| formula | symmetry | case | method | remark | ionization potential [eV] | experiment |
|---|---|---|---|---|---|---|
| Sn5O2(PO4)2 | No. 2 | (010) facet, outermost layer O, subsurface O and 2 Sn, from the bulk band edges | HSE06 | - | 6.6 | - |
| RbSO2F | No. 11 | (001) facet, outermost layer 2 O, subsurface Rb, from the bulk band edges | HSE06 | - | 7.2 | - |
| NdNiB5O10 | No. 14 | (10-2) facet, outermost layer O, subsurface Nd, from the bulk band edges | r2SCAN+U | 4f levels left out | 6.0 | - |
| Hf2N2S | No. 164 | (01-11) facet, outermost layer N, subsurface Hf, from the bulk band edges | HSE06 | - | 5.6 | - |
| 10H-ZnS | P63mc | (10-10) surface, ending in Zn3S3 over Zn4S4, from the bulk band edges | HSE06 | - | 7.0 | ZnS (phase not stated): ionisation energy 7.5 eV (photothreshold) |
| Ba5TeSe4 | No. 71 | (001) facet, outermost layer half a plane of BaTe, subsurface Se, from the bulk band edges | r2SCAN+rVV10 | - | 5.0 | - |
| Tl3NbSe4 | I-43m | (100) surface, ending in 2 Se over Tl3Nb, from the bulk band edges | r2SCAN+rVV10 | - | 6.3 | - |
| CrF3 | R-3c | (10-14) surface, ending in half a plane of CrF over F, from the bulk band edges | r2SCAN+U | - | 10.2 | - |
| CuGaTeSe | No. 24 | (110) facet, outermost layer CuGaSe2, subsurface CuGaTe2, from the bulk band edges | HSE06 | - | 5.4 | - |
| Al2(SeO3)3 | No. 176 | (10-11) facet, outermost layer half a plane of O, subsurface Se, from the bulk band edges | r2SCAN | - | 7.5 | - |
| CeTeCl | No. 62 | (101) facet, outermost layer Cl, subsurface Ce, from the bulk band edges | r2SCAN+rVV10 | - | 5.1 | - |
| Be2Si2As3P | No. 5 | (11-1) facet, outermost layer BeSiAsP, subsurface SiAs, from the bulk band edges | r2SCAN | - | 5.5 | - |
| BaSr3S4 | P4/mmm | (001) surface, ending in BaS over SrS, from the bulk band edges | HSE06 | - | 4.5 | - |
| HgCdSe2 | Pmn21 | (010) surface, ending in CdSe over CdSe, from the bulk band edges | HSE06 | - | 6.0 | - |
| Bi3AsS6 | No. 11 | (001) facet, outermost layer S, subsurface Bi and S, from the bulk band edges | HSE06 | - | 5.7 | - |
| LiAlSi | No. 216 | (100) facet, outermost layer half a plane of LiAl, subsurface Si, from the bulk band edges | HSE06 | - | 3.7 | - |
| C4H8Cl2NpO3 | No. 15 | (11-1) facet, outermost layer Cl (out of HCl), subsurface H, H (out of HCl) and H, from the bulk band edges | r2SCAN+rVV10 | - | 7.4 | - |
| CuPtF6 | No. 2 | (01-1) facet, outermost layer half a plane of F, subsurface half a plane of F and 2 F, from the bulk band edges | HSE06 | - | 9.6 | - |
| TaVO5 | No. 62 | (100) facet, outermost layer O, subsurface V, from the bulk band edges | HSE06 | - | 9.5 | - |
| BaCuSF | P4/nmm | (102) surface, ending in CuF over Ba, from the bulk band edges | HSE06 | - | 3.9 | - |
| Cu2InAlSe3S | No. 1 | (01-1) facet, outermost layer Se, subsurface In, from the bulk band edges | r2SCAN | - | 5.3 | - |
| SrMgCoF6 | P-31c | (10-12) surface, ending in 2 F over 2 F and MgCo, from the bulk band edges | HSE06 | - | 7.2 | - |
| Sc3WO7 | No. 20 | (110) facet, outermost layer half a plane of O, subsurface 2 O and O, from the bulk band edges | HSE06 | - | 5.8 | - |
| MnHP2O7 | No. 14 | (100) facet, outermost layer Mn, subsurface half a plane of O, half a plane of O and PO, from the bulk band edges | HSE06 | - | 8.7 | - |